Simulation summary

rev-vdW-DF2//r²SCAN+rVV10 gives the reaction SiMe2(tBu)(NMe2) → C8H20NSi* + H* (by C-H scission; SiMe2(tBu)(NMe2) = (tert-butyl)(dimethylamino)dimethylsilane) on clean Ru(0001) (1.01 nm² periodic slab model) (remark: r2SCAN+rVV10 missed its lab check on barriers) an E$_{TS}$ − E$_{IS}$, with the adsorbed state as initial state (IS) of 0.36 eV and a saddle-point energy relative to the isolated reactants of -0.62 eV. r²SCAN with HSE06 band edges predicts that a cobalt-for-gallium substitution in gallium(III) nitride (best-case growth conditions for incorporation, μ_Co = -0.12 eV and μ_Ga = -0.27 eV with the elemental standard states as zero) (remark: not checked against measurements) has a formation energy in the +2 charge state with the Fermi level at the valence band maximum of 1.43 eV, a formation energy in the +1 charge state with the Fermi level at the valence band maximum of 1.81 eV, a formation energy in the 0 charge state with the Fermi level at the valence band maximum of 2.52 eV, a formation energy in the -1 charge state with the Fermi level at the valence band maximum of 4.32 eV and an E$_{form}$ (E$_{F}$ at midgap) of 2.52 eV. PBE0-D3(BJ) on r²SCAN+rVV10 geometries predicts that the reaction Si-C + HF → Si-F + H-C of one molecule with one Si-C bond in hydrogen-free silicon oxycarbide glass with 9 atomic percent carbon (simulated as Si$_{42}$C$_{10}$O$_{64}$) (bond with min. E$_{TS}$ among those tested) (remark: barely checked against measurements; the glass is a bond-switching model; probably about 0.2 eV too low, to judge by coupled cluster on molecules) has an activation energy relative to the molecule's lowest-energy state next to the bond of 1.36 eV. ωB97M-V//ωB97X-D3(BJ) gives the gas-phase dissociative ionization e⁻ + RhO → Rh⁺ + O + 2 e⁻ (remark: not checked against measurements; unsure, as CCSD(T) disagrees; an atom's spin-orbit lowering may be too small) a thermochemical onset at 0 K of 11.16 eV. ωB97X-D3(BJ) gives gaseous PtBr3 (name: platinum tribromide) an E$_{ZPE}$ of 0.065 eV. PBE0-D3(BJ) gives the gas-phase reaction BH2(NH2) → BH + NH3 a transition-state imaginary wavenumber (magnitude) of 1445 cm^-1, a d(B-H) of the breaking bond in the transition state of 1.497 angstrom, a d(B-N) of the breaking bond in the transition state of 1.525 angstrom and a forming N-H bond length in the transition state of 1.163 angstrom. r²SCAN+rVV10 predicts that wurtzite GaN alloyed with Lu at 8.33% of the cation sites ((0001) film, ε$_{xx}$ = ε$_{yy}$ = 0%, single SQS cell (Ga$_{44}$Lu$_{4}$N$_{48}$)) has a mean Bader charge on Ga atoms of 1.66 e, a mean Bader charge on Lu atoms of 1.96 e and a mean Bader charge on N atoms of -1.68 e. LAK ΔSCF on r²SCAN geometries predicts that a Ga atom (neighbours O at 1.82, 1.88 and 1.88 Å; H at 1.63 Å; nearest metal Zn at 3.15 Å; 1.63 Å from the defect) at an O vacancy holding one H (charge -1; as H on metal; the missing O was bonded to 2 Ga and 1 Zn; nearest metals Ga at 1.7 Å, Ga at 1.9 Å, Zn at 2.4 Å, Ga at 2.6 Å and Ga at 3.7 Å) in amorphous In-Ga-Zn oxide (In:Ga:Zn = 2:1:1) (remark: not checked against measurements; a learned potential made the glass; the structure isn't a minimum in HSE06; metals trap two of the electrons, and in HSE06 such forms are almost never as stable as charge +1; without the cell's charged background, about 0.2 eV higher per unit of positive charge) has a gallium 2p core-level binding energy minus its mean value in the film without defects of 0.26 eV. DFT-r2SCAN predicts that a Ga atom (bonded to 4 O; 2.97 Å from the defect) at interstitial H (charge +1; as a hydroxyl; nearest metals Zn at 2.4 Å, In at 2.5 Å, In at 2.7 Å, Ga at 3.0 Å and In at 3.0 Å) in amorphous In-Ga-Zn-O (In:Ga:Zn = 3:1:2) (remark: such values missed their lab check; a learned potential made the glass) has a quadrupole interaction constant C_Q of the ⁷¹Ga nucleus of -8.7 MHz and an EFG tensor asymmetry of 0.68. ωB97M-V//PBE0-D3(BJ) predicts that gaseous [Ag(NEt2)]2 has a spin multiplicity 2S+1 of the electronic ground state of 1. r²SCAN+rVV10 predicts that Ta(NMe2)5 adsorbed on bare Ir(111) (undissociated, 0.98 molecules/nm²) (remark: partly dissociated, with a bond stretched by over 18%) has a minimum Ta-Ir distance between adsorbate Ta and surface Ir of 2.71 angstrom, a minimum N-Ir distance between adsorbate N and surface Ir of 2.14 angstrom, a maximum change in Ta–N bond length upon adsorption of 0.465 angstrom, a maximum change in C–N bond length upon adsorption of 0.033 angstrom and a maximum change in C–H bond length upon adsorption of 0.011 angstrom. harmonic transition-state theory on optB88-vdW//rev-vdW-DF2 gives the surface step SiH$_{2}$OC(CF$_{3}$)(CHC(CF$_{3}$)(O))* → SiHOC(CF$_{3}$)(CHC(CF$_{3}$)(O))* + H* on the Rh(111) surface (remark: the same calculation in rev-vdW-DF2 missed its lab check on barriers; no saddle, as the path falls straight to the products; a reactant or product has no intact minimum; further bonds break past the saddle) a log10(k$_{rev}$/s⁻¹) at 300 °C, per site at unit coverages of 8.7. RPBE//r²SCAN+rVV10 gives the reaction Br* + H* → HBr(g) (recombinative desorption) at the two atoms of one dimer (Si-Br and Ge-H) on otherwise clean Si(001)-2×1 (2.36 nm² cell) (remark: r2SCAN+rVV10 missed its lab check on barriers; a lower path may exist; no saddle was found) an activation energy E$_{a}$ of 1.87 eV. DD-PBE0 predicts that amorphous indium zinc oxide (In:Zn = 1:1 in atomic ratio) with interstitial chlorine (at a site where it relaxes in charge state -1 to a chloride ion with one Cl–Zn bond of 2.56 Å and two Cl–In bonds of 2.62 and 2.80 Å, Fermi level at the CBM, relative to ½Cl$_{2}$) (remark: a learned potential made the glass; not checked against measurements; one site in one model; includes a lasting rearrangement of the glass) has a charged-state formation energy (q = -1) of -0.50 eV. HSE06+rVV10 on r²SCAN+rVV10 geometries gives Cd adatom on free-standing graphene with a tetravacancy (one C and its three nearest neighbours removed) (remark: the same calculation in r2SCAN+rVV10 missed its lab check) an E$_{b}$ at the lowest-energy site, relative to the free atom (positive = bound) of 0.19 eV and a most favourable site energy, adatom on the perfect sheet taken as zero of -0.01 eV. DFT-PBEsol gives polar orthorhombic (Pca21) Hf0.5Zr0.5O2 with Ga on 6.25% of the cation sites and compensating vacancies on 1.56% of the O sites ((111) film at 0% biaxial strain, one quasi-random Hf15Zr15Ga2O63 cell, uniform polarization reversal with oxygen crossing the cation planes, through Pbcm) (remark: not checked against measurements) a transition-state energy for polarization switching, relative to the initial polar state of 141.6 meV per formula unit, an energy offset of the reversed-polarization state from the starting state, without dopant migration of 6.5 meV per formula unit and a P$_{s}$ = ΔP/2 along the c axis of 70.5 μC/cm2.